First-principles data

* Y2Pt (space group Pnma, No. 62): DFT (PBEsol) DOS near EF (about ±0.4 eV) 0.927 states/eV per atom